crystal & space group & case & theory & remark & result & measured \\
\hline
FeInO3 & Cmcm & - & DFT-r2SCAN & - & largest local spin magnetic moment μ_spin 4.000 μ_B & - \\
zinc-blende GaP & F-43m & - & HSE06@PBE & - & calculated energy band gap 2.2 eV & band gap 2.25 eV (zincblende, 300 K) \\
B4NAsSb2 & R3m & - & DFT-r2SCAN & doubtful: it includes the strain energy of another functional's geometry & formation enthalpy 0.5 eV/atom & - \\
ordered Cd0.5Zn0.5S & P-6m2 & relaxed from P-6m2 & DFT (LDA) & - & calculated energy band gap 0.4 eV & - \\
BaSrPb2O6 & Imm2 & - & DFT-PBEsol & - & a-axis length 5.993 Å; unit-cell parameter b 8.457 Å; lattice constant c 6.052 Å; density ρ 7.963 g/cm³; mean nearest-neighbor separation 2.253 Å; shortest O–X distance (X in the first shell) 2.170 Å & - \\
bcc V & - & (110) biaxial strain, ε = +0.5% & PET-MAD-S 1.6 (machine-learned potential) & - & strain energy 0.173 meV atom⁻¹; average of the two in-plane principal stresses (tension taken as positive) 0.479 GPa & - \\
InBP2 & R3 & - & PBE+D3(BJ) & - & electronic density of states near the Fermi level (within about 0.4 eV) 0.160 states/eV per atom & - \\
Ni2PtCoMn4 & P4mm & - & DFT-PBE & - & electronic density of states near the Fermi level (within about 0.2 eV) 0.583 states/eV per atom; spin polarization P close to the Fermi level -5.09 %; largest local spin magnetic moment μ_spin 3.691 μ_B & - \\
chalcopyrite AlCuTe2 & - & uniaxially strained by +2.4% along [110] & revTPSS & - & calculated lowest direct bandgap 1.172 eV & unstrained AlCuTe2 (I-42d): band gap 2.06 eV \\
ordered Ge0.5Si0.5C & P-6m2 & - & HSE06@PBE & - & calculated energy band gap 2.1 eV & - \\
Ti3MoSi3Ge & Pmm2 & +1.2% biaxial strain in the (001) plane & PET-MAD-S 1.6 (machine-learned potential) & - & atomic volume 15 Å³/atom & - \\
Sn2PbBaO6 & P4/mmm & uniaxial [110] strain of -3%, laterally clamped & DFT-PBE & - & mean nearest-neighbor separation 2.215 Å; shortest Sn–X distance (X in the first shell) 2.049 Å; longest center-to-vertex distance in the Sn coordination polyhedron 2.100 Å & - \\
WZrSi4 & P2 & - & DFT-r2SCAN & - & atomic volume 15 Å³/atom & - \\
ZrGeO4 & P-4m2 & - & DFT-r2SCAN & doubtful & mh* (harmonic average over directions) 1.578 m0 & - \\
ordered InP0.5As0.5 & P-4m2 & - & SevenNet-l3i5+D3(BJ) (machine-learned potential) & - & G_Hill 27.98 GPa; Young's modulus (Voigt–Reuss–Hill average) 72.71 GPa; elastic stiffness coefficient c11 101.3 GPa; elastic stiffness coefficient c12 33.89 GPa; elastic stiffness coefficient c13 45.77 GPa; elastic stiffness coefficient c33 90.74 GPa & - \\
Ta3VO10 & Amm2 & +2.25% biaxial strain in the (100) plane, other dimensions held & DFT-PBE & - & strain energy 10.29 meV atom⁻¹; average of the two in-plane principal stresses (tension taken as positive) 4.514 GPa & - \\
ordered TiCl1.5Br1.5 & - & two-dimensional structure, under an in-plane biaxial strain of +1% & PBE+rVV10L & - & largest local spin magnetic moment μ_spin 0.831 μ_B & - \\
Al3P2As & Pmm2 & +3.6% shear, axes [001] and [100] & DFT-PBE & - & calculated energy band gap 1.2 eV & - \\
VTiO4 & Cmmm & (001) biaxial strain, ε = +2% & DFT (LDA) & doubtful: the average over energy may be far from the value at the Fermi level itself, and can even change the other way & electronic density of states near the Fermi level (within about 0.2 eV) 0.469 states/eV per atom & - \\
ordered InGa0.5Al0.5O3 & Cm & - & DFT-PBEsol & - & electron effective mass m* 0.23 m0 & - \\
CuPb2O3 & Immm & - & DFT-PBEsol & - & electronic density of states near the Fermi level (within about 0.2 eV) 0.143 states/eV per atom & - \\
InAg & P-6m2 & (11-20) biaxial strain, ε = +2% & DFT-PBEsol & - & a-axis length 3.211 Å; lattice constant c 4.613 Å; density ρ 9.245 g/cm³; mean nearest-neighbor separation 2.932 Å; shortest Ag–X distance (X in the first shell) 2.932 Å; longest center-to-vertex distance in the Ag coordination polyhedron 3.211 Å & - \\
Sn2GeSeTe2 & P-3m1 & - & DFT-HSE06 & - & calculated energy band gap 0.3 eV & - \\
Ba2CdTeS6 & I4/m & at 1.5 GPa & DFT-PBEsol & - & electronic density of states near the Fermi level (within about 0.2 eV) 0.193 states/eV per atom & - \\
cotunnite-type CaH2 & - & (010) biaxial strain, ε = -0.8% & DFT-PBE & without LO-TO splitting & highest-frequency Γ mode without LO–TO splitting 1132 cm^-1 & - \\
berlinite (AlPO4) & P3121 & uniaxial [11-20] strain of +3%, laterally clamped & CHGNet 0.3.0 (machine-learned potential) & - & strain energy 2.100 meV atom⁻¹; uniaxial stress (+ tensile, − compressive) 1.708 GPa & - \\
GaAgSSe & P1 & 67% unlike-species pairs, P1 ordering & DFT-HSE06 & doubtful: it includes the strain energy of another functional's geometry & energy relative to the ordered I212121 structure -1.621 meV atom⁻¹ & - \\
Sr3Zr2TiO9 & Cmmm & +2.25% shear strain between [010] and [100] & DFT-PBEsol & - & calculated energy band gap 2.6 eV & - \\
PbGeO2 & P4mm & - & rev-vdW-DF2 & - & min. optical phonon freq. at Γ (imag. as negative) 47.68 cm^-1 & - \\
ZrO2 & Fm-3m & external pressure of 16 GPa & DFT-PBEsol & - & a-axis length 4.960 Å; density ρ 6.706 g/cm³; mean nearest-neighbor separation 2.148 Å & ZrO2 (cubic fluorite, Fm-3m) at ambient pressure: a = 5.117 Å; ZrO2 (cubic, Fm-3m) at ambient pressure: density 5.89 g/cm³ (single crystal) \\
ordered Al0.75Sc0.125In0.125N & R-3m & (0001) biaxial strain, ε = +1% & DFT-PBE & - & calculated energy band gap 1.4 eV & - \\
ordered Ga0.5Al0.5BAs2 & Pmm2 & - & rev-vdW-DF2 & - & density ρ 4.605 g/cm³; mean nearest-neighbor separation 2.283 Å; a-axis length 3.507 Å; unit-cell parameter b 4.973 Å; lattice constant c 8.642 Å; average distance from the As site to its 3 nearest neighbors 2.341 Å & - \\